monoclinic CuAuK4As2 (space group No. 12), Sr_K, 1 out of 16 | r²SCAN+D3(BJ) (remark: doubtful) | net magnetic moment of the simulation cell (spin only): 0.250 Bohr magnetons | largest single-site spin moment (m_max): 0.017 Bohr magnetons
Si2CN4 (space group Pc), Ni substituting for Si, 1 in 8 | r²SCAN | substitutional energy: 6.50 eV
tetragonal Al4InAu3Ca2 (space group No. 115), Ge_In, 1 out of 4 | r²SCAN | D(E) averaged from about 0.4 eV below to about 0.4 eV above EF: 0.371 states/eV per atom
CsCl-type uranium antimonide(110) surface, film 7.8 angstroms in thickness | rVV10 | electron work function: 3.99 eV
CrAu8 (space group I4/mmm) | GGA-PBEsol | elastic modulus C13: 158.3 GPa | elastic modulus C33: 187.4 GPa | elastic modulus C44: 39.56 GPa | largest single-site spin moment (m_max): 3.701 Bohr magnetons | Poisson's ratio (Hill): 0.425 | vL (polycrystal): 3.372 km s⁻¹
Zr2FePd9 (space group P4/mmm), neutral C interstitial, 24-atom cell | r²SCAN | maximum host-atom displacement: 0.130 Å
tetragonal NiBa2O4(001) surface (space group No. 139), film 6.4 angstroms in thickness | WC | D(E) averaged from about 0.2 eV below to about 0.2 eV above EF: 0.969 states/eV per atom
monoclinic Ga3AuHf3 (space group No. 12) | PET-OMat-S (machine-learned potential) | cell volume per atom: 18.6 Å3/atom
tetragonal Au3Ni (space group No. 123), Cu_Au (next to 12 Au), 1 out of 24 | r²SCAN+SOC (remark: doubtful: it includes the strain energy of another functional's geometry) | substitutional energy: -0.02 eV
orthorhombic AlGaZnSc (space group No. 47), Hf_Sc, 1 out of 8 | HSE | D(E) averaged from about 0.4 eV below to about 0.4 eV above EF: 0.249 states/eV per atom
chalcopyrite copper aluminum ditelluride, Ti_Cu, 1 out of 8 | LDA | net magnetic moment of the simulation cell (spin only): 2.926 Bohr magnetons | largest single-site spin moment (m_max): 2.099 Bohr magnetons
trigonal In2Sc3YN6 (space group No. 164), Sc_In (q = 0), 36-atom supercell, referenced to the pure elements | SevenNet-l3i5 (machine-learned potential) | energy of formation: -4.20 eV
hexagonal SnCaLi(11-20) surface (space group No. 187), film 4.9 angstroms in thickness | r²SCAN | calculated energy gap: 0.00 eV
La4PtNi3 (space group Pmm2) | SOGGA | cell volume per atom: 22.1 Å3/atom
rhombohedral YLaSeS(11-20) surface (space group No. 160), film 8.0 angstroms in thickness | r²SCAN+SOC (remark: doubtful: it includes the strain energy of another functional's geometry) | surface energy γ: 1.06 J m-2
cubic GaAgPtMg (space group No. 216), In_Mg, 1 out of 8 | r²SCAN (remark: doubtful) | substitutional energy: 0.96 eV
trigonal ScLuLa2O6(11-20) surface (space group No. 156), film 7.4 angstroms in thickness | sX-LDA | ionization potential: 5.23 eV
trigonal Al2Ga2YLa (space group No. 164), La_i (q = 0), 24-atom supercell, referenced to the pure elements | r²SCAN+D3(BJ) | energy of formation: 1.80 eV
Ca2LaIn9 (space group P4/mmm) | OFR2 | D(E) averaged from about 0.4 eV below to about 0.4 eV above EF: 0.510 states/eV per atom
hexagonal HCoOCl(11-20) surface (space group No. 186), film 6.6 angstroms in thickness | GGA-PBEsol | ionization potential: 5.45 eV
triclinic Al2Ga5As5Sb2 (space group No. 1), Sn_Ga (site 1 of 5), 1 out of 10 | PET-OMat-S (machine-learned potential) | substitutional energy: 0.77 eV
tetragonal Ga2In6Sr (space group No. 123), Tl_Ga, 1 out of 8 | r²SCAN | substitutional energy: 0.43 eV
Mg3Cu8In (space group P3m1), Sn substituting for Mg (next to 12 Cu, 1 In and 3 Mg), 1 in 9 | GGA-PBEsol | D(E) averaged from about 0.4 eV below to about 0.4 eV above EF: 0.347 states/eV per atom
chalcopyrite CdSnP2 (space group I-42d), Ni substituting for Sn, 1 in 8 | GGA-PBEsol | substitutional energy: 1.21 eV
rhombohedral Zn2PdMg4(0001) surface (space group No. 166), film 7.2 angstroms in thickness | GGA-PBEsol | electron work function: 3.49 eV
L12 Rh3Ta, Bi_Ta, 1 out of 8 | rMS-RPBEl | D(E) averaged from about 0.4 eV below to about 0.4 eV above EF: 0.556 states/eV per atom
cubic CrMoV2 (space group No. 225), neutral vanadium on the Mo site, 32-atom supercell, referenced to the pure elements | r²SCAN | energy of formation: 0.19 eV
YCuSi (space group P63/mmc), (11-20) surface, 8.2 Å film | HSE | calculated energy gap: 0.00 eV
monoclinic Cd2PbSeTe2 (space group No. 8) | r²SCAN+SOC (remark: doubtful: it includes the strain energy of another functional's geometry) | formation enthalpy: -0.48 eV atom⁻¹
Cd8S7Se (space group Pmm2), neutral S vacancy (site 2 of 5), 32-atom cell, from the pure elements | HSE (remark: doubtful: it includes the strain energy of another functional's geometry) | energy of formation: 3.14 eV
Y4RhNi (space group C2/c), (110) surface, 12.4 Å film | r²SCAN+rVV10 | D(E) averaged from about 0.2 eV below to about 0.2 eV above EF: 0.994 states/eV per atom
tetragonal AuNiTi2 (space group No. 99), Cu_Ni, 1 out of 8 | r²SCAN | cell parameter a: 3.172 Å | c-axis length: 6.020 Å | average nearest-neighbor distance at the 14-coordinate dopant site: 2.856 Å | ΔV/V (per-atom volumes): 0.302 %